Calculated properties

Within r2SCAN+D4, LuOAt (space group P21/m) is found to have an energy of formation of -2.7 eV/atom.

AlMgTe2Br (space group P3m1) was studied in a calculation of masses (PBEsol's bands fitted to HSE06's, with spin-orbit coupling), where its assured density-of-states mass of the electrons in HSE06 equals 1.87 mₑ.